Simulation summary

| Compound | Space group | Theory | Debye temperature from elastic constants [K] |
|---|---|---|---|
| AgMo<sub>3</sub> | P4/mmm | DFT-PBE | 320.9 |